Computed values

| Formula | Space group | Case | Functional | Remark | Result | experiment |
|---|---|---|---|---|---|---|
| ReAg2Cl6 | R-3 | 2D sheet, 2 layers thick | HSE06@PBE | - | ionization potential 7.20 eV | - |
| HfZr2TiN2 | Amm2 | (010) surface, 11.4 Å film | GGA-PBEsol | - | electron work function 3.38 eV | - |
| Si2CGe | Pmn21 | (100) facet, 5.1 Å thin film | r²SCAN | - | N(E) within ~0.2 eV of EF 0.415 states/eV per atom | - |
| In2AsSb | R3m | (11-20) facet, 6.7 Å thin film | PET-OMat-S (machine-learned potential) | - | surface energy per unit area 0.39 J m⁻² | - |
| Ru2Sb2TeS | P21 | (001) facet, 12.0 Å thin film | HSE | - | computed smallest valence-to-conduction band gap at the same k-point 0.195 eV | - |
| Ga3P2As | P3m1 | - | GGA-PBEsol | - | unit-cell parameter a 3.896 Å; cell parameter along the c axis 9.544 Å; crystal density 4.580 g/cc; avg. NN distance rNN 2.367 Å; shortest interatomic distance d_min 2.351 Å | - |
| Zr2BC | R-3m | (10-10) surface, 5.8 Å film | WC | doubtful: it includes the strain energy of another functional's geometry | surface energy per unit area 3.33 J m⁻² | - |
| VCr3Te6 | R-3 | - | PET-OMat-S (machine-learned potential) | - | isotropic shear modulus μ (Hill approximation) 32.23 GPa; E_VRH 78.09 GPa; elastic stiffness c11 85.85 GPa; elastic stiffness c12 25.44 GPa; elastic stiffness c13 27.85 GPa; elastic stiffness c33 72.50 GPa | - |
| Pd3Fe | Pmmn | - | GGA-PBE | - | N(E) within ~0.2 eV of EF 0.631 states/eV per atom; degree of spin polarisation around EF -46.71 %; max. atomic spin moment ms 3.339 μB | Pd3Fe (Cu3Au type, Pm-3m): ordered moment 2.86 μB (for Fe) |
| Nb4As3P | Cm | (010) surface, 5.1 Å film | r²SCAN | - | electron work function 4.48 eV | - |
| β-Si3N4 | P63/m | In substituting for Si, 1 in 12 | LDA | doubtful: the moment doesn't fit the electron count, so bands are partly filled on this k-mesh | total magnetization of the cell 0.638 μB; max. atomic spin moment ms 0.065 μB | - |
| Ca3Ag3AsP2 | P-6 | - | GGA-PBEsol | doubtful | isotropic shear modulus μ (Hill approximation) 45.49 GPa; E_VRH 113.5 GPa; νH 0.248; polycrystalline longitudinal sound velocity 4.987 km/s; S-wave velocity of the polycrystalline material 2.887 km/s; ΘD (elastic) 353.6 K | - |